Simulation summary

r²SCAN+rVV10 gives the (013) facet of SnCdAsP (space group No. 24) a surface energy of 0.76 J/m². r2SCAN predicts that the (411) facet of Co-Ni compound CoNi8 (space group No. 139) has a surface energy of 2.47 J/m². Experiment gives TiO2 (rutile, P42/mnm) a mean surface energy of 2.2 J/m² (anhydrous surface). r2SCAN gives the (111) facet of baddeleyite-type TiO2 (space group No. 14) (remark: perhaps lowered by a distortion) a surface energy of 1.05 J/m². r2SCAN predicts that the (10-10) surface of Sn3W2O9 (space group P63/m) has a surface energy of 0.34 J/m².